* LiGe2VO6 in P21/c: r2SCAN + spin-orbit coupling orbital moments (spins along [1 0 −0.59], V) -0.038 μB
* Mn$_3$Hf$_2$Si in P6$_3$/mmc: r2SCAN + spin-orbit coupling orbital moments (spins along c, Hf) -0.035 μB, orbital moments (spins along c, Mn) -0.011 μB, orbital moments (spins along b, Hf) -0.035 μB, orbital moments (spins along b, Mn) -0.002 μB
* FeAgZn4 in P4/mmm: r2SCAN + spin-orbit coupling orbital moments (spins along c, Fe) 0.058 μB, orbital moments (spins along a, Fe) 0.065 μB
* AlFeMnB$_2$ in Amm2: r2SCAN + spin-orbit coupling orbital moments (spins along c, Mn) 0.006 μB, orbital moments (spins along c, Fe) 0.024 μB, orbital moments (spins along b, Mn) 0.009 μB, orbital moments (spins along b, Fe) 0.034 μB
* Na5FeCl8 in Cmmm: r2SCAN + spin-orbit coupling orbital moments (spins along [0.12 1 0], Fe) 0.030 μB, orbital moments (spins along c, Fe) 0.027 μB
* ZnMnCaP in P4/nmm: r2SCAN + spin-orbit coupling orbital moments (spins along c, Mn) 0.012 μB, orbital moments (spins along a, Mn) 0.015 μB
* BiPd$_{15}$Fe$_4$ in P4/mmm: r2SCAN + spin-orbit coupling orbital moments (spins along c, Bi) -0.010 μB, orbital moments (spins along a, Bi) 0.003 μB
* Mn2Co2RhPtAl2 in P-4m2: r2SCAN + spin-orbit coupling orbital moments (spins along c, Mn) 0.023 μB, orbital moments (spins along a, Mn) 0.024 μB